{"formula": "gallium aluminum antimonide Ga5AlSb6", "sg": "P3m1, no. 156", "xc": "r2SCAN", "E_f [eV/atom]": -0.2}
{"formula": "TiMo3B4", "sg": "Pmm2", "xc": "HSE06", "E_f [eV/atom]": -0.7}
{"formula": "Li3ScPd4 intermetallic", "sg": "Im-3m, no. 229", "xc": "LDA", "E_f [eV/atom]": -0.6}
{"formula": "AuCN", "sg": "P6mm, no. 183", "xc": "optB88-vdW", "E_f [eV/atom]": 0.3}